DFT results

PBE0-D3(BJ) run on gaseous ReO3H finished: dipole moment = 1.54 D, HOMO energy = -10.14 eV, calculated HOMO-LUMO gap = 6.73 eV, zero-point energy = 45.8 kJ/mol, standard entropy at 298 K = 293 J/(mol K), harmonic wavenumber of the strongest infrared band = 1035 cm-1
TASK on r²SCAN geometries run on H-doped SnO2 (P42/mnm, 1.56% of O sites substituted, 8.6×10²⁰ cm⁻³), periodically repeated neutral dopants, lattice constants fixed at the undoped r2SCAN values, no SOC (remark: not checked against measurements) finished: shift of the valence band edge on doping (aligned at the host's cores) = -0.034 eV, spectral weight kept by the valence band edge = 96 %, share of the valence band edge on H = 0.0 %, shift of the conduction band edge on doping (aligned at the host's cores) = 0.124 eV, spectral weight kept by the conduction band edge = 96 %, share of the conduction band edge on H = 1.3 %
r²SCAN+rVV10 run on CO adsorbed on the clean MgO(100) surface, 0.71 intact molecules per nm² finished: shortest bond from adsorbate C to surface Mg = 2.40 Å, largest change in C-O bond length on adsorption = 0.001 Å
r²SCAN+rVV10//rev-vdW-DF2 run on the reaction BHN(C(CH3)(NCH3))(CH3)* → Me-amd* + BH* on Ru(10-15), Me-amd: N,N'-dimethylacetamidinate (remark: not checked against measurements; a bond is so stretched that an adsorbate may be little more than its pieces) finished: reaction energy (each species adsorbed separately) = -0.29 eV
HSE06 (partly with r²SCAN force constants) + T-matrix and Boltzmann transport run on indium gallium zinc oxide [#160], interstitial Li atom, ordered structure, charge state +1, phonon-carrier scattering neglected, directionally averaged (remark: the same calculation in r2SCAN missed its lab check on dopants that give free carriers; the defect's scattering is probably a little low; the real, disordered material conducts heat much less well) finished: lattice thermal conductivity at 300 K (1e17 defects/cm³) = 25.4 W/(m K), lattice thermal conductivity at 300 K (1e18 defects/cm³) = 25.4 W/(m K), lattice thermal conductivity at 300 K (1e19 defects/cm³) = 25.0 W/(m K), lattice thermal conductivity at 300 K (1e20 defects/cm³) = 22.3 W/(m K), lattice thermal conductivity at 300 K (1e21 defects/cm³) = 15.0 W/(m K)
rev-vdW-DF2//r²SCAN+rVV10 run on SiH4 adsorbed on the clean α-Al2O3(0001) surface, coverage 0.73 per nm², reacted: split into SiH3 (on Al and O) and H (on Al), 1 Si-H bond opened (remark: not checked against measurements; other products may be lower) finished: reactive adsorption energy from the gas (negative if exothermic) = -0.98 eV
scalar-relativistic r²SCAN run on neutral Ti atom interacting with a neutral Fe atom in vacuum, for the lowest-energy unrestricted determinant found finished: net number of unpaired spins (0.5 Å apart) = 2, net number of unpaired spins (0.6 Å apart) = 0.00, net number of unpaired spins (0.7 Å apart) = 0.00, net number of unpaired spins (0.8 Å apart) = 0.00, net number of unpaired spins (0.9 Å apart) = 0.00, net number of unpaired spins (1 Å apart) = 0.00
ωB97M-V//r²SCAN+rVV10 run on MeSO3H adsorbed on hydroxylated monoclinic HfO2(-111), with 2.3 terminal OH and 2.3 bridging OH per nm², 0.76 intact molecules per nm² (remark: not checked against measurements; at best metastable, as a reacted form is lower in r2SCAN+rVV10) finished: adsorption energy (negative if bound) = -1.63 eV
ωB97M-V/SMD//B3LYP-D4 run on the aqueous cleavage of the Ge-Ge bond of Ge(GeH3)(OH)2-GeH3 (a cluster model of germanium) by water (helped by HF), 3 further explicit waters, etchant at 1 mol/L, direct path with no adduct (remark: this method missed its lab check) finished: electronic energy of the reactant complex relative to the separated reactants = -50.9 kJ/mol, electronic energy of the first transition state relative to the separated reactants (Ge-O forms, Ge-Ge breaks and 3 H transfers) = 85.6 kJ/mol, electronic energy of the intermediate relative to the separated reactants (with the bond broken and a new group on the center) = 82.0 kJ/mol, electronic energy of the second transition state relative to the separated reactants (2 H transfers) = 88.0 kJ/mol, electronic energy of the product complex relative to the separated reactants = -41.8 kJ/mol
ωB97M-V//ωB97X-D3(BJ) run on gas-phase reaction between Zn(CH3)2 and SiF2 yielding the insertion product Zn(SiF2CH3)(CH3) (remark: this method missed its lab check on activation energies) finished: activation enthalpy at 298 K (from separated reactants, singlet path) = 7.4 kJ/mol
HSE06 run on rutile SnO2 [P42/mnm], Ti on Sn's site, charge +1, spin 1/2, about C2v symmetry, nucleus: Ti with 6 O at 1.85 to 2.21 Å, part of the defect, 2.21 Å from the atom with the most spin (remark: not checked against measurements) finished: quadrupole coupling eQVzz/h of ⁴⁷Ti = -23.4 MHz, field-gradient asymmetry η = 0.18
DLPNO-CCSD(T)/CBS//B3LYP-D4 plus ωB97M-V/SMD solvation with no outer waters run on formation of [NbO(NH3)(OH)3(H2O)] and H2O from [NbO(OH)3(H2O)2] and NH3 in aqueous solution (remark: not checked against measurements, and ωB97M-V/SMD's mean absolute error on binding constants is 8.1 log units) finished: log10 of the equilibrium constant at 25 °C = 3.3
PBE0-D3(BJ) run on gaseous GaF2(OH) finished: dipole moment = 2.06 D, HOMO energy = -10.09 eV, calculated HOMO-LUMO gap = 8.08 eV, zero-point energy = 47.0 kJ/mol, standard entropy at 298 K = 313 J/(mol K), harmonic wavenumber of the strongest infrared band = 763 cm-1
r2SCAN run on rhodium [#225], vacancy-mediated Al diffusion, occupying the Rh lattice site, associated with a missing Rh atom (remark: not checked against measurements) finished: migration barrier (in all three dimensions) = 1.63 eV, top of the highest hop in which the guest moves (above the lowest guest-vacancy pair) = 0.75 eV, solute-vacancy binding energy (positive if they attract) = -0.01 eV
RPBE//rev-vdW-DF2 run on Mo(cyclo[C(CHCH3)CHCHCHCHCH])* on Mo(321) (remark: the same calculation in rev-vdW-DF2 missed its lab check) finished: formation energy (against Mo(s), CH4(g) and H2(g)) = 7.98 eV
ωB97M-V//ωB97X-D3(BJ) run on the gas-phase dissociation PbMe2⁻ → PbMe⁻ + CH3 (remark: not checked against measurements) finished: dissociation energy at 0 K = 1.94 eV
PBEsol ΔSCF on r²SCAN+rVV10 geometries run on hydroxylated monoclinic ZrO2 (-111) facet with 4.5 μ-OH groups per nm², C atom (in C5H9O2; bonded to 4 C) of reacted tBuCOOH (split into C5H9O2 (on Zr) and H (on O)), adsorption density 0.75 nm⁻² (remark: not checked against measurements; other products may be lower) finished: core-level C 1s binding-energy shift (relative to C bonded to 4 C in gaseous tBuCOOH) = -1.11 eV
HSE06 on r²SCAN geometries run on a-GaZnO (Ga:Zn = 2:1), Zn atom (neighbours O at 1.91, 1.95, 2.05 and 2.07 Å; nearest metal Ga at 3.08 Å; 4.02 Å from the defect) at interstitial H (charge 0; as H on metal; nearest metals Zn at 1.7 Å, Zn at 2.8 Å, Ga at 3.2 Å, Ga at 3.3 Å and Ga at 3.4 Å) (remark: a learned potential made the glass; the isotropic part lacks core polarization; this form is never the stable one in HSE06) finished: isotropic ⁶⁷Zn hyperfine coupling = 1.2 MHz, principal ⁶⁷Zn hyperfine value (smallest in size) = -0.1 MHz, principal ⁶⁷Zn hyperfine value (middle in size) = 0.4 MHz, principal ⁶⁷Zn hyperfine value (largest in size) = 3.4 MHz
rev-vdW-DF2 run on trisilylamine adsorbed on bare RuAl(110), coverage 1.00 per nm², reacted: split into Si3NH4 (on Al and Ru) and 5 × H (on Ru), 5 Si-H bonds opened (remark: the same calculation in r2SCAN+rVV10 missed its lab check) finished: reactive adsorption energy from the gas (negative if exothermic) = -6.36 eV
r²SCAN+rVV10 run on freestanding (001)-oriented monoclinic Hf0.5Zr0.5O2 (P21/c) thin film with a thickness of 6 cation layers, Hf/Zr alternating plane by plane, after adsorption of 1 NH3 per side per 27 Å² cell (remark: not checked against measurements) finished: surface energy (mean of both faces, relative to the crystal and free NH3 at 0 K) = 0.96 J/m², energy relative to the bulk monoclinic (P21/c) phase and free NH3 at 0 K = 265.6 meV per cation, energy of the crystal that it was cut from relative to the bulk monoclinic (P21/c) phase = 0.4 meV per cation, energy change from the bare film (per NH3 taken up, negative if favorable) = -1.604 eV
ωB97X-D3(BJ) run on gaseous MoO2HCl⁻, doublet, anion of: chlorohydridodioxomolybdenum finished: Mo-O distance (center to ligand) = 1.709 Å, Mo-H distance = 1.718 Å, Mo-Cl distance = 2.372 Å, Cl-Mo-H angle = 93 degrees, Cl-Mo-O angle = 114 degrees, smallest H-Mo-O angle = 105 degrees
PBE0-D3(BJ)/SMD//B3LYP-D4 run on aqueous cleavage of the Sc-N bond of Sc(OH)2(H2O)-NHSc(OH)2(H2O) (a cluster model of ScN) by H2O2 (keeping its O-O bond), 3 additional explicit water molecules, 1 M etchant, pathway in which the metal first binds the incoming group (remark: this method missed its lab check; the change with temperature is unreliable; the metal has fewer neighbors than in many solids, so may react far more easily than its film; the metal may hold too few waters; ωB97M-V's barriers on metals are below measured ones; forms with a further bridge, which can be much lower, were left out) finished: log10 of the Eyring rate per bond in s⁻¹ (80 °C, 1 mol/L of etchant) = 4.2
HSE06 on r²SCAN geometries run on tin-doped In2O3 (Ia-3) containing 9.5×10²⁰ cm⁻³ of substitutional Sn_In (3.12% of that sublattice), neutral dopant in a periodic supercell, site coordinated by 6 O, undoped r2SCAN lattice parameters, site symmetry -3, without SOC (remark: not checked against measurements; another form is close in energy, and other methods may prefer it) finished: number of free electrons per dopant = 1
r²SCAN-D4//ωB97X-D3(BJ) run on dissociative ionization of gas-phase GeH2Cl by electron impact to give GeHCl⁺ + H + 2e⁻ (remark: not checked against measurements) finished: thermochemical threshold energy at 0 K = 11.28 eV